K7NaO4 (space group Imm2) was studied in DFT-PBEsol, where its enthalpy of mixing ΔH<sub>mix</sub> from the P42/mnm end members K<sub>2</sub>O and Na<sub>2</sub>O equals 9.675 meV/atom.
Zn<sub>3</sub>RuHf<sub>4</sub> (space group P4/mmm) was studied in HSEsol, where its near-Fermi-level density of states (DOS, window half-width ≈ 0.2 eV) equals 0.206 states/eV per atom.
Within hybrid DFT (HSE06), CdCs<sub>2</sub>S<sub>2</sub> (space group Ibam) is found to have a calculated largest energy gap near the Fermi level of 3.268 eV and a calculated E<sub>gap</sub> (HOMO-LUMO) of 3.268 eV.
Within DFT (r2SCAN), Zn<sub>2</sub>AlBa<sub>12</sub> (space group I4/m) is found to have an atomic volume of 51.6 Å³/atom.
Within DFT-PBEsol, ZnCuY (space group P-62m) is found to have a near-Fermi-level density of states (DOS, window half-width ≈ 0.2 eV) of 0.689 states/eV per atom, a modulus of rigidity (Hill average) of 34.56 GPa, an E<sub>VRH</sub> of 91.58 GPa, an elastic constant C<sub>11</sub> of 124.6 GPa, an elastic constant C<sub>12</sub> of 57.91 GPa and an elastic constant C<sub>13</sub> of 76.77 GPa.
Ru<sub>Zn</sub> in cubic zinc selenide (sublattice concentration 1/16) was studied in OFR2 (remark: doubtful: it includes the strain energy of another functional's geometry), where its substitution energy E<sub>sub</sub> equals 3.56 eV.
Within SevenNet-l3i5 (machine-learned potential), Co<sub>4</sub>Fe (space group R-3m) is found to have an E<sub>form</sub> of 0.00 eV/atom.
The (110) face of ordered PdIn<sub>0.5</sub>Al<sub>0.5</sub> (space group P4/mmm) (17.3 Å slab) was studied in HISS (remark: doubtful: it includes the strain energy of another functional's geometry), where its surface formation energy equals 1.22 J m-2.
Within optB88-vdW, neutral V<sub>In</sub> (site 2 of 2) in Al<sub>3</sub>In<sub>4</sub>Sb<sub>7</sub> (space group Imm2) (28-atom host supercell, chemical potentials taken from the elemental phases) (remark: doubtful: it includes the strain energy of another functional's geometry) is found to have a defect formation enthalpy ΔH<sub>f</sub> of 1.88 eV.
AuSbTe2 (space group Cmmm) was studied in MVS, where its near-Fermi-level density of states (DOS, window half-width ≈ 0.4 eV) equals 0.396 states/eV per atom.
Within DFT-PBEsol, the (110) face of Co<sub>2</sub>NbMg (space group P4/mmm) (4.3 Å slab) is found to have a calculated energy gap of 0.00 eV.
Within hybrid DFT (HSE06), Hf<sub>Ta</sub> in half-Heusler SnCoTa (space group F-43m) (sublattice concentration 1/8) (remark: doubtful) is found to have a cell spin magnetic moment of 0.250 μB and a largest atomic spin magnetic moment of 0.173 μB.
Within DFT-PBEsol, the (110) face of GaNi<sub>2</sub>V (space group Fm-3m) (6.1 Å slab) is found to have a near-Fermi-level density of states (DOS, window half-width ≈ 0.2 eV) of 1.223 states/eV per atom.
Within DFT-PBEsol, Al<sub>As</sub> in Ir<sub>2</sub>SrAs<sub>2</sub> (space group I4/mmm) (sublattice concentration 1/10) is found to have a substitution energy E<sub>sub</sub> of -0.37 eV.
A nanosheet of WSeTe (space group C2/m) (4-layer slab) was studied in vdW-DF, where its WF equals 4.78 eV.
Within DFT (r2SCAN), the (010) surface of InGa3PSb3 (space group P1) (6.4 Å film) is found to have a surface formation energy of 0.53 J m-2.
Within DFT (LDA), neutral V<sub>Al</sub> (site 1 of 3) in ordered Sc<sub>0.125</sub>Ga<sub>0.5</sub>Al<sub>0.375</sub>N (space group Cm) (32-site supercell) (remark: doubtful: the cell, or its vacuum, may be too small for this result) is found to have a cell spin magnetic moment of 1 μB and a largest atomic spin magnetic moment of 0.502 μB.
Within hybrid DFT (HSE06), F<sub>O</sub> (site 3 of 3) in Cu<sub>2</sub>Ca<sub>3</sub>O<sub>5</sub> (space group Immm) (20% F doping) (remark: doubtful) is found to have a near-Fermi-level density of states (DOS, window half-width ≈ 0.4 eV) of 0.068 states/eV per atom.
Sb<sub>Ge</sub> in GeAs<sub>2</sub>Te<sub>4</sub> (space group R-3m) (sublattice concentration 1/4) was studied in rVV10, where its substitution energy E<sub>sub</sub> equals 0.39 eV.
Within PBEsol+DMFT, Co substituting for Ni in Mn4NiAuN2 (space group P-6m2) (1 in 4) is found to have a maximum dynamically screened moment of a d shell in the paramagnetic state of 3.401 μB and a maximum short-time (τ = 0) d-shell moment of 3.624 μB.
Within DFT (LDA), a film, in (110) orientation, of Zn<sub>4</sub>AgLa<sub>5</sub> (approximately 8 Å thick, with Au on the outermost Ag sites) is found to have a near-Fermi-level density of states (DOS, window half-width ≈ 0.2 eV) of 0.975 states/eV per atom.
Within hybrid DFT (HSE06), the (100) face of PdRuLaSi<sub>2</sub> (space group I-4m2) (6.2 Å slab) (remark: doubtful: it includes the strain energy of another functional's geometry) is found to have a surface formation energy of 1.76 J m-2.
A nanosheet of HfSSe (space group C2/c) (1 monolayer) was studied in HSE06+D3, where its calculated energy gap equals 1.63 eV.
Within DFT (r2SCAN), a neutral Sn vacancy (site 1 of 2) in Ir5In2Sn5 (space group I4mm) (36-atom cell) (remark: doubtful: the average over energy may be far from the value at the Fermi level itself, and can even change the other way) is found to have a near-Fermi-level density of states (DOS, window half-width ≈ 0.4 eV) of 0.376 states/eV per atom.
As<sub>Al</sub> in AlPt<sub>3</sub> (space group P4/mbm) (sublattice concentration 1/8) was studied in SevenNet-l3i5 (machine-learned potential), where its substitution energy E<sub>sub</sub> equals 2.45 eV.
Within DFT (r2SCAN), Bi<sub>5</sub>Sc<sub>10</sub>Sb<sub>3</sub>Te<sub>2</sub> (space group Amm2) is found to have an atomic volume of 26.4 Å³/atom.
Within hybrid DFT (HSE06), α-PbO2-type germanium dioxide (space group Pbcn) is found to have a calculated largest energy gap near the Fermi level of 4.064 eV and a calculated E<sub>gap</sub> (HOMO-LUMO) of 4.064 eV. In experiments on GeO2 (rutile, P42/mnm), the band gap is 4.68 eV.
Within hybrid DFT (HSE06), the (10-10) face of Co<sub>3</sub>FeY<sub>2</sub> (space group P6<sub>3</sub>/mmc) (13.2 Å slab) is found to have a calculated energy gap of 0.00 eV.
The (100) face of ZrSc<sub>2</sub>YSb<sub>2</sub> (space group I4mm) (6.2 Å slab) was studied in r2SCAN+SOC, where its WF equals 3.35 eV.
Within DFT-PBEsol, F<sub>N</sub> in pyrite-type SiN<sub>2</sub> (sublattice concentration 1/16) is found to have a substitution energy E<sub>sub</sub> of 0.07 eV.
Within DFT (r2SCAN), neutral V<sub>Sb</sub> (next to 2 Al and 2 Ga) in ordered Ga<sub>0.75</sub>Al<sub>0.25</sub>Sb (space group P-4m2) (32-site supercell) is found to have an average outward movement of the atoms coordinating the defect site of -0.266 angstrom and a maximum host-atom displacement of 0.433 angstrom.
Within DFT (r2SCAN), In<sub>2</sub>Mg<sub>2</sub>Ca<sub>3</sub> (space group Immm) is found to have a near-Fermi-level density of states (DOS, window half-width ≈ 0.2 eV) of 0.422 states/eV per atom.